| crystal | symmetry | functional | electron effective mass in the ab plane [m_0] | conduction-band effective mass along c [m_0] |
|---|---|---|---|---|
| Gd3YO6 | R-3 | r²SCAN | 0.68 | 0.59 |
| Pb4Gd3BiO14 | R-3m | r²SCAN | 0.64 | 0.46 |